Calculated properties

| Crystal | Symmetry | System | Theory | Remark | net magnetic moment μ [μB per atom] | lab value |
|---|---|---|---|---|---|---|
| SnGeMnTe4 | No. 8 | - | r2SCAN | - | 0.57 | - |
| MnInSn | Pmmm | - | HSE06 | - | 0.00 | - |
| MnPd2PtO6 | Cmmm | +1.5% biaxial strain in the (001) plane, other dimensions held | PBEsol | - | 0.34 | - |
| V2O2IBr3 | No. 1 | - | optB88-vdW | - | 0.25 | - |
| Cu2Co2PtNi | No. 123 | - | PBEsol | - | 0.67 | - |
| Zr4VWN6 | No. 12 | - | AM05 | not the ground state | 0.14 | - |
| Ti2FeIr2PdAl2 | No. 115 | - | PBEsol+SOC | - | 0.07 | - |
| tau-MnAl | No. 123 | - | HSE06 | - | 1.82 | - |
| Heusler Co2MnGa | No. 225 | +4.5% strain along [111], no Poisson relaxation | WC | - | 1.03 | unstrained Co2MnGa (L21, Fm-3m): saturation moment per atom 1.01 μB (spontaneous magnetisation at 4.2 or 5 K) |
| VAu5 | No. 10 | - | HSE06 | - | 0.00 | - |
| Eu2FeH6 | No. 225 | biaxial ε_∥ = +1%, (001) plane | PBEsol+SOC | - | 1.55 | - |
| PbRuTeO6 | P312 | at 10 GPa | vdW-DF2 | - | 0.22 | - |
| Ti6CN5 | No. 155 | - | PBEsol | - | 0.14 | - |
| MgMnNi4Au2N2 | I4/mmm | -2% biaxial strain in the (100) plane | PBEsol | not the ground state | 0.35 | - |
| Pd2NiSn | No. 225 | fixed Pd2AgSn cell | r²SCAN+rVV10 | - | 0.14 | - |
| 1T-MnSe2 | - | - | rVV10 | - | 0.96 | MnSe2 (P-3m1): saturation moment per atom 1.3 μB (monolayer, film, approximate, MBE-grown on GaSe-seeded GaAs) |
| FePdPt2 | No. 123 | - | HSE06 | - | 1.27 | - |
| CoPdNi4 | No. 10 | - | PBEsol+SOC | - | 0.80 | - |
| Co7In | No. 225 | - | TM | - | 1.38 | - |
| CaMn2NP | No. 63 | - | LDA | - | 0.43 | - |
| paramontroseite VO2 | - | biaxial ε_∥ = +1%, (001) plane | r2SCAN | - | 0.33 | - |
| La2CrMoO8 | C2 | +1% uniaxial strain along [001] | PBEsol0 | - | 0.17 | - |
| NbTi2 | No. 227 | - | r²SCAN+rVV10 | - | 0.71 | - |
| NiCu2Al | No. 216 | fixed PtCu2Al cell | r²SCAN+rVV10 | - | 0.00 | - |